Calculated properties

At the r²SCAN+rVV10 level, Tl₂TeCl₆ (space group #225) shows a shear modulus of 10 GPa and a Young's modulus of 27 GPa.

At the DFT (LDA) level, Ni₃Ge₂Sb (space group #191) shows a shear modulus of 68 GPa and a Young's modulus of 178 GPa.